Calculated properties

Calculations on orthorhombic titanium tungsten boride (TiWB) (space group Cmcm) with DFT (r2SCAN) (remark: metallic, and in good metals electrons carry most of the heat) yield an electronic thermal conductivity by Wiedemann Franz at 300 K of 57 W/(m K), a bulk over shear modulus of 1.77, a longitudinal sound speed of 6.34 km/s, a transverse sound speed of 3.60 km/s, a mean sound speed of 4.00 km/s, a Debye temperature of 516 K and a minimum lattice thermal conductivity of 1.4 W/(m K).

With DFT (r2SCAN), we obtain for ZnHf4N2S (space group P-6m2) (remark: metallic, and in good metals electrons carry most of the heat) an electronic thermal conductivity by Wiedemann Franz at 300 K (PBEsol) of 18 W/(m K), a bulk over shear modulus of 1.62, a longitudinal sound speed of 5.18 km/s, a transverse sound speed of 3.01 km/s, a mean sound speed of 3.34 km/s, a Debye temperature of 405 K and a minimum lattice thermal conductivity of 1.0 W/(m K).

Calculations on monoclinic intermetallic Ti$_2$Pd$_3$ (space group C2/m) with DFT (r2SCAN) (remark: metallic, and in good metals electrons carry most of the heat) yield an electronic thermal conductivity by Wiedemann Franz at 300 K of 10 W/(m K), a bulk over shear modulus of 3.39, a longitudinal sound speed of 5.10 km/s, a transverse sound speed of 2.34 km/s, a mean sound speed of 2.64 km/s, a Debye temperature of 317 K and a minimum lattice thermal conductivity of 0.88 W/(m K).

Calculations on Sc2NiAl8 (space group P4/mmm) with DFT (r2SCAN) (remark: metallic, and in good metals electrons carry most of the heat) yield an electronic thermal conductivity by Wiedemann Franz at 300 K of 75 W/(m K), a bulk over shear modulus of 1.30, a longitudinal sound speed of 7.82 km/s, a transverse sound speed of 4.82 km/s, a mean sound speed of 5.32 km/s, a Debye temperature of 623 K and a minimum lattice thermal conductivity of 1.5 W/(m K).

With DFT (r2SCAN), we obtain for Hf2TiN2 (space group C2/m) (remark: metallic, and in good metals electrons carry most of the heat) an electronic thermal conductivity by Wiedemann Franz at 300 K of 20 W/(m K), a bulk over shear modulus of 1.65, a longitudinal sound speed of 5.98 km/s, a transverse sound speed of 3.46 km/s, a mean sound speed of 3.85 km/s, a Debye temperature of 487 K and a minimum lattice thermal conductivity of 1.3 W/(m K).

With DFT (r2SCAN), we obtain for PdGa2 (space group Fm-3m) (remark: metallic, and in good metals electrons carry most of the heat) an electronic thermal conductivity by Wiedemann Franz at 300 K of 57 W/(m K), a bulk over shear modulus of 5.75, a longitudinal sound speed of 4.17 km/s, a transverse sound speed of 1.57 km/s, a mean sound speed of 1.78 km/s, a Debye temperature of 205 K and a minimum lattice thermal conductivity of 0.61 W/(m K).

Calculations on hexagonal scandium zinc aluminum germanide (Sc$_3$ZnAl$_3$Ge$_2$) (space group P-62m) with DFT (r2SCAN) (remark: metallic, and in good metals electrons carry most of the heat) yield an electronic thermal conductivity by Wiedemann Franz at 300 K of 17 W/(m K), a bulk over shear modulus of 1.56, a longitudinal sound speed of 6.31 km/s, a transverse sound speed of 3.71 km/s, a mean sound speed of 4.11 km/s, a Debye temperature of 471 K and a minimum lattice thermal conductivity of 1.1 W/(m K).

With DFT (r2SCAN), we obtain for TiP-type HfP (space group P6$_3$/mmc) (remark: metallic, and in good metals electrons carry most of the heat) an electronic thermal conductivity by Wiedemann Franz at 300 K of 26 W/(m K), a bulk over shear modulus of 1.69, a longitudinal sound speed of 5.31 km/s, a transverse sound speed of 3.06 km/s, a mean sound speed of 3.39 km/s, a Debye temperature of 386 K and a minimum lattice thermal conductivity of 0.93 W/(m K).

Calculations on HfTa2N (space group P4/nmm) with DFT (r2SCAN) (remark: metallic, and in good metals electrons carry most of the heat) yield an electronic thermal conductivity by Wiedemann Franz at 300 K of 21 W/(m K), a bulk over shear modulus of 2.73, a longitudinal sound speed of 4.69 km/s, a transverse sound speed of 2.32 km/s, a mean sound speed of 2.61 km/s, a Debye temperature of 314 K and a minimum lattice thermal conductivity of 0.85 W/(m K).

With DFT (r2SCAN), we obtain for cubic intermetallic Li$_2$RhGa (space group F-43m) (remark: metallic, and in good metals electrons carry most of the heat) an electronic thermal conductivity by Wiedemann Franz at 300 K of 88 W/(m K), a bulk over shear modulus of 2.38, a longitudinal sound speed of 4.88 km/s, a transverse sound speed of 2.53 km/s, a mean sound speed of 2.84 km/s, a Debye temperature of 358 K and a minimum lattice thermal conductivity of 1.0 W/(m K).

Calculations on hexagonal intermetallic LaPd$_2$Al (space group P6$_3$/mmc) with DFT (r2SCAN) (remark: metallic, and in good metals electrons carry most of the heat) yield an electronic thermal conductivity by Wiedemann Franz at 300 K of 37 W/(m K), a bulk over shear modulus of 2.81, a longitudinal sound speed of 4.20 km/s, a transverse sound speed of 2.07 km/s, a mean sound speed of 2.32 km/s, a Debye temperature of 251 K and a minimum lattice thermal conductivity of 0.61 W/(m K).

With DFT (r2SCAN), we obtain for rhombohedral intermetallic Rb$_4$Au$_7$Sn$_2$ (space group R-3m) (remark: metallic, and in good metals electrons carry most of the heat) an electronic thermal conductivity by Wiedemann Franz at 300 K of 8.3 W/(m K), a bulk over shear modulus of 3.72, a longitudinal sound speed of 2.60 km/s, a transverse sound speed of 1.16 km/s, a mean sound speed of 1.31 km/s, a Debye temperature of 125 K and a minimum lattice thermal conductivity of 0.28 W/(m K).

Calculations on tetragonal yttrium zinc telluride (Y$_5$ZnTe$_4$) (space group I4/m) with r²SCAN+rVV10 (remark: metallic, and in good metals electrons carry most of the heat) yield an electronic thermal conductivity by Wiedemann Franz at 300 K (r2SCAN) of 14 W/(m K), a bulk over shear modulus of 1.72, a longitudinal sound speed of 4.29 km/s, a transverse sound speed of 2.46 km/s, a mean sound speed of 2.73 km/s, a Debye temperature of 266 K and a minimum lattice thermal conductivity of 0.55 W/(m K).

With DFT (r2SCAN), we obtain for tetragonal intermetallic Ti$_2$WAl (space group P4/mmm) (remark: metallic, and in good metals electrons carry most of the heat) an electronic thermal conductivity by Wiedemann Franz at 300 K of 29 W/(m K), a bulk over shear modulus of 1.92, a longitudinal sound speed of 5.72 km/s, a transverse sound speed of 3.17 km/s, a mean sound speed of 3.54 km/s, a Debye temperature of 417 K and a minimum lattice thermal conductivity of 1.1 W/(m K).

Calculations on orthorhombic lanthanum silver zinc silicide (La$_3$Ag$_2$Zn$_2$Si$_4$) (space group Immm) with DFT (r2SCAN) (remark: metallic, and in good metals electrons carry most of the heat) yield an electronic thermal conductivity by Wiedemann Franz at 300 K of 13 W/(m K), a bulk over shear modulus of 1.43, a longitudinal sound speed of 5.13 km/s, a transverse sound speed of 3.09 km/s, a mean sound speed of 3.41 km/s, a Debye temperature of 367 K and a minimum lattice thermal conductivity of 0.82 W/(m K).

Calculations on tetragonal intermetallic Rh$_2$IrAl$_3$ (space group P4/mmm) with DFT (r2SCAN) (remark: metallic, and in good metals electrons carry most of the heat) yield an electronic thermal conductivity by Wiedemann Franz at 300 K of 150 W/(m K), a bulk over shear modulus of 1.87, a longitudinal sound speed of 6.25 km/s, a transverse sound speed of 3.49 km/s, a mean sound speed of 3.89 km/s, a Debye temperature of 489 K and a minimum lattice thermal conductivity of 1.3 W/(m K).